Computed values

Calculations on an O atom (bonded to 3 In and 1 Zn; 3.37 Å from the defect) at interstitial H (charge -1; as H on metal; nearest metals Zn at 1.6 Å, Ga at 2.0 Å, Zn at 3.0 Å, Zn at 3.1 Å and In at 3.2 Å) in reduced-density amorphous InGaZnO4 (ρ = 5.53 g cm⁻³) with HSE06 on r2SCAN geometries (remark: such values missed their lab check; a learned potential made the glass; usually not the lowest form at this charge) yield a quadrupole coupling C_Q of ¹⁷O of -2.10 MHz.